Simulation summary

Q: What does revTPSS give for monoclinic Pb5SSe2Te2 [C2/m] (remark: doubtful: it includes the strain energy of another functional's geometry)?
A: The heat of formation is -0.5 eV per atom.